DFT results

Li2Al2SeS3 (space group Amm2), P1 order with 50% unlike pairs
functional: PET-OMAD-S (machine-learned potential)
G_Hill: 17.23 GPa
E_Hill: 45.25 GPa
highest phonon frequency at q = 0 for the cell used in the calculation: 484.8 cm^-1
energy per atom referenced to the C2 atomic arrangement: 119.7 meV atom⁻¹
Poisson's ratio (Voigt–Reuss–Hill average): 0.313
longitudinal sound speed in the polycrystalline material: 5.051 km/s